DFT results

At the r²SCAN linear response, Monte Carlo level, Mg$_{2}$FeReO$_{6}$ (magnesium iron rhenium oxide) (R3, No. 146) shows a Curie point from linear-response theory of 659 K.